DFT results

Task: estimate the r2SCAN result for rhombohedral BeZn₄SSe₄ (space group R3m, no. 160) (remark: without LO-TO splitting).
Answer: highest zone-center phonon frequency 527 cm⁻¹